First-principles data

[r2SCAN] Cu2FeGeSe4 (space group I-42m): density = 5.483 g cm⁻³, average distance from each atom to its closest neighbor = 2.404 Å, lattice parameter along the a axis = 5.607 Å, lattice constant c = 11.01 Å, mean Fe-site bond distance (CN = 4) = 2.443 Å [experiment: density = 5.47 g/cm³ (tetragonal, calculated from X-ray cell), a = 5.601 Å (tetragonal)]
[PET-OMat-S (machine-learned potential)] ScRuCo2C (space group P4/mmm), -1% biaxial strain in the (001) plane: lowest q = 0 optical phonon frequency ν_opt (minus sign if imaginary) = 140.2 cm^-1
[HISS+SOC] Ba3BeN2Se (space group P4/mmm): calculated bandgap energy = 1.1 eV
[GAM] Y2MnZnC (space group P4/mmm) (remark: doubtful): atomic volume = 20 A^3/atom
[SevenNet-l3i5 (machine-learned potential)] W3Cr (space group Fm-3m): polycrystalline shear modulus in the Voigt-Reuss-Hill approximation = 62.73 GPa, modulus of elasticity (Hill average) = 176.4 GPa, stiffness matrix element C11 = 362.8 GPa, stiffness matrix element C12 = 288.7 GPa, stiffness matrix element C44 = 89.31 GPa, ν_VRH = 0.406
[PBEsol] TaNbW2 (space group Imm2): enthalpy of formation = -0.1 eV atom⁻¹
[MACE-MPA-0 (machine-learned potential)] Sr2Ru4Ge2AsP (space group Amm2), +2% biaxial strain in the (100) plane, other dimensions held (remark: without LO-TO splitting): highest Γ-point phonon frequency = 338 cm^-1
[HSE06] ZrInAl2 (space group P4/mmm): atomic volume = 19 A^3/atom
[r2SCAN] HfPtPdCu (space group I-4m2), +0.8% biaxial strain in the (001) plane: out-of-plane strain ε⊥ for the (001) orientation = -0.844 %
[r2SCAN] Sn3GeO8 (space group P-4m2), +2% biaxial strain in the (110) plane: lattice parameter along the a axis = 3.928 Å, lattice constant c = 10.14 Å, density = 5.910 g cm⁻³, average distance from each atom to its closest neighbor = 1.988 Å, shortest Sn nearest-neighbour distance = 2.038 Å, longest Sn–X distance (X = first-shell neighbor) = 2.121 Å
[r2SCAN] CdIn2SiAs4 (space group I-42m): lattice parameter along the a axis = 6.013 Å, lattice constant c = 11.58 Å, density = 5.312 g cm⁻³, average distance from each atom to its closest neighbor = 2.472 Å
[r2SCAN] Ga2AlN2P (space group P3m1) (remark: doubtful): electron-phonon resistivity at 300 K = 37 μΩ·cm
[PET-OMat-S (machine-learned potential)] ScCuMnGe2 (space group I-4m2): polycrystalline shear modulus in the Voigt-Reuss-Hill approximation = 35.96 GPa, modulus of elasticity (Hill average) = 96.63 GPa, stiffness matrix element C11 = 126.7 GPa, stiffness matrix element C12 = 87.08 GPa, stiffness matrix element C13 = 81.59 GPa, stiffness matrix element C33 = 184.0 GPa
[vdW-DF3-opt2] KIrTe2 (space group P63/mmc): orientationally averaged effective hole mass (harmonic average) = 0.740 m0
[PET-OMat-S (machine-learned potential)] half-Heusler HfRhAs: longitudinal sound velocity vl (polycrystalline) = 4.479 km s⁻¹, polycrystalline shear wave velocity = 2.242 km s⁻¹, Debye temperature (elastic) = 282.1 K
[HSEsol] Mn2AlGe (space group I4mm), -1% uniaxial strain along [110] (remark: doubtful: the average over energy may be far from the value at the Fermi level itself, and can even change the other way): DOS within ~0.2 eV of EF = 0.247 states/eV per atom